Computed values

compound & system & method & remark & result \\
\hline
N on O's site near the interface of amorphous HfO2 on amorphous InGaZn4O7 & 2.8 Å into the amorphous HfO2 from interface 2, at a site bonded to 3 Hf + 1 Zn & TASK & one site in one model; a metastable level in HSE06; not converged with the cell's size; the same calculation in HSE06 missed its lab check & transition level above valence band of amorphous InGaZn4O7 (0/-1) 0.76 eV \\
carbon interstitial close to the amorphous Al2O3/amorphous InGaZn4O7 interface & in a-InGaZn4O7, 1.8 Å from interface 1, nearest neighbours 3 O (q = +4) and 1 O + 2 Zn (q = 0) & DFT-r2SCAN & one site in one model; one charge is only metastable; a lower electronic state wasn't relaxed; not converged with the cell's size; its depth differs with its charge; the same calculation in HSE06 missed its lab check & transition level above valence band of amorphous InGaZn4O7 (+2/0) 2.39 eV \\